Simulation summary

Ir on Ge(110) was studied in r2SCAN with HSE06 band edges, where its φ_Bn equals 0.52 eV and its φ_Bp equals 0.13 eV. In experiments on Ir on Ge, the Schottky barrier for electrons is 0.42 eV (300 K, n-type, highest reported value).
Within r2SCAN with HSE06 band edges, Al on top of ZnTe(001) (remark: this method failed a lab check: a barrier's change between two contacts on one III–V crystal; this method failed a lab check: a barrier's change between two nitrides or other such compounds on Si or Ge) is found to have a φ_Bn of 0.83 eV and a φ_Bp of 1.13 eV.
Fm-3m Ag(111) on Fm-3m YN(100) was studied in r2SCAN+rVV10 with HSE06 band edges (remark: this method failed a lab check: a barrier's change between two metals on one substrate), where its φ_Bn equals -0.06 eV and its φ_Bp equals 1.13 eV.
Ta2B on top of Si(100) was studied in r2SCAN with HSE06 band edges (remark: this method failed its lab check), where its φ_Bn equals 0.33 eV and its φ_Bp equals 0.79 eV.